pre-reactive complex in the gas-phase insertion reaction of PtCl2(CO)2 with SiF2 to give Pt(SiClF2)Cl(CO)2, multiplicity = 1 by r2SCAN-D4//ωB97X-D3(BJ) (remark: not checked against measurements) -> enthalpy relative to the separated reactants at 298 K -30.0 kJ/mol
ligand-exchange intermediate for MoI4(g) + BH3(g) → MoHI3(g) + BH2I(g), triplet, both the breaking and the forming bonds present by PBE0-D3(BJ)//ωB97X-D3(BJ) (ωB97X-V for some structures) (remark: not checked against measurements) -> enthalpy relative to the separated reactants at 298 K -95.0 kJ/mol
the reactant complex of the gas-phase ligand exchange Pt(MeCp)(CH3)3 + AlH(CH3)2 → PtH(MeCp)(CH3)2 + Al(CH3)3, singlet by ωB97M-V//ωB97X-D3(BJ) (remark: not checked against measurements) -> enthalpy relative to the separated reactants at 298 K -60.5 kJ/mol
product complex of the gas-phase protolysis Mo(N(CH3)2)4 + CH3OH → Mo(N(CH3)2)3(CH3O) + HN(CH3)2, multiplicity = 1 by r2SCAN-D4//ωB97X-D3(BJ) (remark: not checked against measurements) -> enthalpy relative to the separated reactants at 298 K -50.7 kJ/mol
Zn(CH3)2···N2H4 precursor complex on the gas-phase protolysis pathway to Zn(NH2NH)(CH3) + CH4, multiplicity = 1 by r2SCAN-D4//ωB97X-D3(BJ) (remark: not checked against measurements) -> enthalpy relative to the separated reactants at 298 K -39.9 kJ/mol
the reactant complex of the gas-phase reaction Si(CH3)2(N(CH3)2)2 + Si(OH)(CH3)(OSiH3)2 → Si(CH3)(OSiH3)2(OSi(CH3)2(N(CH3)2)) + HN(CH3)2, singlet; second reactant: a molecular model of a silanol beside a methyl; surface modeled: a low-k organosilicate by r2SCAN-D4//ωB97X-D3(BJ) (remark: not checked against measurements) -> enthalpy relative to the separated reactants at 298 K -50.2 kJ/mol
product complex of the gas-phase reaction Hf(CH3O)(MeCp)2(CH3) + Si(OH)(NH2)3 → Hf(OSi(NH2)3)(CH3O)(MeCp)(CH3) + MeCpH, singlet; second reactant: a molecular model of a silanol on nitride; surface modeled: silicon nitride; MeCpH: 1-methylcyclopentadiene by PBE0-D3(BJ)//ωB97X-D3(BJ) (remark: not checked against measurements) -> enthalpy relative to the separated reactants at 298 K -52.9 kJ/mol
entrance-channel complex of the gas-phase HfCl4 + SiH(OSiH3)3 → Hf(Si(OSiH3)3)Cl3 + HCl reaction, singlet; second reactant: a molecular model of a hydride; surface modeled: silica by PBE0-D3(BJ)//ωB97X-D3(BJ) (remark: not checked against measurements) -> enthalpy relative to the separated reactants at 298 K -66.3 kJ/mol
the reactant complex of the gas-phase protolysis AlH(CH3)2 + CH3OH → Al(CH3O)(CH3)2 + H2, singlet by r2SCAN-D4//ωB97X-D3(BJ) (remark: not checked against measurements) -> enthalpy relative to the separated reactants at 298 K -85.3 kJ/mol
post-reaction complex for the gas-phase ligand metathesis TiI4 + AlCl3 → TiClI3 + AlCl2I, multiplicity = 1 by ωB97M-V//ωB97X-D3(BJ) (remark: not checked against measurements) -> enthalpy relative to the separated reactants at 298 K -53.0 kJ/mol
the reactant complex of the gas-phase ligand exchange WF6 + SiH3N(CH3)2 → W(N(CH3)2)F5 + SiH3F, singlet by PBE0-D3(BJ)//ωB97X-D3(BJ) (remark: not checked against measurements) -> enthalpy relative to the separated reactants at 298 K -15.2 kJ/mol
product complex for the gas-phase abstraction reaction RuF5 + SiCl3 → RuF4 + SiCl3F, quintet by PW6B95-D3(BJ)//ωB97X-D3(BJ) (remark: not checked against measurements) -> enthalpy relative to the separated reactants at 298 K -416.8 kJ/mol
the reactant complex of the gas-phase abstraction Ru(C6H6)(chd) + H → Ru(cyclo[CH2CHCHCHCHCH])(C6H6) + H2, doublet; chd: 1,3-cyclohexadiene by PW6B95-D3(BJ)//ωB97X-D3(BJ) (remark: not checked against measurements) -> enthalpy relative to the separated reactants at 298 K -65.1 kJ/mol
the reactant complex of the gas-phase abstraction WO2Cl2 + SiH3 → WO2Cl + SiH3Cl, doublet by r2SCAN-D4//ωB97X-D3(BJ) (remark: not checked against measurements; strong spin-orbit coupling is left out) -> enthalpy relative to the separated reactants at 298 K -25.0 kJ/mol
post-reaction complex for the gas-phase ligand metathesis GaF3 + BH3 → GaHF2 + BH2F, multiplicity = 1 by ωB97M-V//ωB97X-D3(BJ) (remark: not checked against measurements) -> enthalpy relative to the separated reactants at 298 K -182.7 kJ/mol
post-reaction complex for the gas-phase ligand metathesis SiH2I2 + AlH3 → SiH3I + AlH2I, multiplicity = 1 by PBE0-D3(BJ)//ωB97X-D3(BJ) (remark: not checked against measurements) -> enthalpy relative to the separated reactants at 298 K -116.0 kJ/mol
precursor complex of the gas-phase Mo(CO)5 + HOSiH2OSiH2OH reaction yielding MoH(OSiH2OSiH2OH)(CO)5, singlet; second reactant: a molecular model of a pair of neighbouring silanols; surface modeled: silica by PW6B95-D3(BJ)//ωB97X-D3(BJ) (remark: not checked against measurements) -> enthalpy relative to the separated reactants at 298 K -95.0 kJ/mol
reactant complex of the gas-phase oxidative addition Ir(hfac)(CO) + NH3 → IrH(hfac)(NH2)(CO), singlet; hfac: hexafluoroacetylacetonate by PW6B95-D3(BJ)//ωB97X-D3(BJ) (remark: not checked against measurements) -> enthalpy relative to the separated reactants at 298 K -213.9 kJ/mol
product-complex minimum on the gas-phase potential energy surface for the protolysis NbF5 + HCl → NbClF4 + HF, multiplicity = 1 by PW6B95-D3(BJ)//ωB97X-D3(BJ) (remark: not checked against measurements) -> enthalpy relative to the separated reactants at 298 K -0.1 kJ/mol
the product complex of the gas-phase silylation Co(CH2CHCH2)(CO)3 + Si2H6 → Co(SiH3)(CO)3 + SiH3CH2CHCH2, singlet by ωB97M-V//ωB97X-D3(BJ) (remark: not checked against measurements) -> enthalpy relative to the separated reactants at 298 K -65.7 kJ/mol
gas-phase CuCl···BH3 adduct formed prior to ligand exchange to CuH and BH2Cl, multiplicity = 1 by PW6B95-D3(BJ)//ωB97X-D3(BJ) (remark: not checked against measurements) -> enthalpy relative to the separated reactants at 298 K -102.9 kJ/mol
product complex of the gas-phase reaction Hf(CH3O)(MeCp)2(CH3) + SiH3OH → Hf(OSiH3)(MeCp)2(CH3) + CH3OH, singlet; second reactant: a molecular model of a lone silanol, in its smallest model; surface modeled: silica by ωB97M-V//ωB97X-D3(BJ) (remark: not checked against measurements) -> enthalpy relative to the separated reactants at 298 K -56.9 kJ/mol
an intermediate of the gas-phase ligand exchange B(CH3)3 + Zn(C2H5)2 → B(CH2CH3)(CH3)2 + Zn(C2H5)(CH3), singlet, with both the old and the new bonds by PW6B95-D3(BJ)//ωB97X-D3(BJ) (remark: not checked against measurements) -> enthalpy relative to the separated reactants at 298 K -2.2 kJ/mol
product complex of the gas-phase protolysis Pt(MeCp)(CH3)3 + HCOOH → Pt(HCOO)(CH3)3 + MeCpH, singlet; MeCpH: 1-methylcyclopentadiene by PW6B95-D3(BJ)//ωB97X-D3(BJ) (remark: not checked against measurements) -> enthalpy relative to the separated reactants at 298 K -17.9 kJ/mol
the product complex of the gas-phase silylation Ti(N(CH3)2)4 + SiH4 → Ti(N(CH3)2)3(SiH3) + HN(CH3)2, singlet by r2SCAN-D4//ωB97X-D3(BJ) (remark: not checked against measurements) -> enthalpy relative to the separated reactants at 298 K 45.1 kJ/mol
reactant complex (RC) for WCl5 + (CH3)2NNH2 → W(CH3N(CH3)NH)Cl4 + HCl (protolysis, gas phase), spin multiplicity 2 by ωB97M-V//ωB97X-D3(BJ) (remark: not checked against measurements; strong spin-orbit coupling is left out) -> enthalpy relative to the separated reactants at 298 K -115.4 kJ/mol
an intermediate of the gas-phase oxidative addition Co(CO)3 + SiH2Cl2 → CoH(SiHCl2)(CO)3, doublet, with both the old and the new bonds, off the path by PBE0-D3(BJ)//ωB97X-D3(BJ) (remark: not checked against measurements) -> enthalpy relative to the separated reactants at 298 K -45.2 kJ/mol
intermediate of the gas-phase ligand exchange TiCl4 + Al(N(CH3)2)3 → Ti(N(CH3)2)Cl3 + Al(N(CH3)2)2Cl, total spin 0, having both the existing and the new bonds by ωB97M-V//ωB97X-D3(BJ) (remark: not checked against measurements) -> enthalpy relative to the separated reactants at 298 K -124.5 kJ/mol
product complex of the gas-phase protolysis Ti(N(CH3)2)4 + NH3 → Ti(N(CH3)2)3(NH2) + HN(CH3)2, multiplicity = 1 by ωB97M-V//ωB97X-D3(BJ) (remark: not checked against measurements) -> enthalpy relative to the separated reactants at 298 K -27.6 kJ/mol
gas-phase ZrF4 + SiH4 silylation product complex before separation into Zr(SiH3)F3 and HF, multiplicity = 1 by r2SCAN-D4//ωB97X-D3(BJ) (remark: not checked against measurements) -> enthalpy relative to the separated reactants at 298 K 183.8 kJ/mol
reactant complex of the gas-phase reaction Ru(cyclo[CHCHCHCHN])(EtCp) + Si(OH)(NH2)3 → Ru(OSi(NH2)3)(EtCp) + cyclo[CHCHCHCHNH], singlet; second reactant: a molecular model of a silanol on nitride; surface modeled: silicon nitride by PBE0-D3(BJ)//ωB97X-D3(BJ) (remark: not checked against measurements) -> enthalpy relative to the separated reactants at 298 K -46.5 kJ/mol
reactant complex (RC) for PtCl2(CO)2 + (CH3)3CNH2 → Pt((CH3)3CNH)Cl(CO)2 + HCl (protolysis, gas phase), multiplicity = 1 by PBE0-D3(BJ)//ωB97X-D3(BJ) (remark: not checked against measurements) -> enthalpy relative to the separated reactants at 298 K -30.7 kJ/mol